Computed values

Ba2ZrTiO6 in Pmm2
functional: HSE06
computed smallest valence-to-conduction band gap at the same k-point: 4.272 eV

ordered ZnMo₀.₅W₀.₅O₄ in I4̄, no. 82
functional: PBE
ρ_calc: 5.193 g/cm³
average distance from each atom to its closest neighbor: 1.824 Å
a-axis length: 4.629 Å
lattice parameter c: 16.07 Å
mean distance d_avg of the 8 nearest atoms from the Zn site: 2.635 Å

ordered Hf₀.₅Ti₀.₅NbSi₄ in Imm2, no. 44
functional: MACE-MPA-0 (machine-learned potential)
softest optical mode frequency at q = 0 (negative if unstable): 103.4 1/cm

ordered In₀.₅Al₀.₅Sb in P4̄m2, no. 115
functional: revTPSS
electron effective mass: 0.05 m₀

ScAlIn2O6 in R3, -1.2% biaxial strain in the (10-10) plane
functional: B3LYP
computed band gap E_g: 4.61 eV

ordered Sc₀.₅In₀.₅N in R3m, no. 160
functional: PBEsol
electron effective mass: 0.19 m₀

SrAl2PbO6 in Imm2
functional: HSEsol
computed band gap E_g: 1.29 eV

ordered Mg₀.₂₅Cd₀.₇₅ in Pm3̄m, no. 221
functional: PET-MAD-S 1.6 (machine-learned potential)
formation energy per atom: -0.06 eV per atom
observed: Cd3Mg (P63/mmc): formation enthalpy = -20.8 kJ/mol (298 K)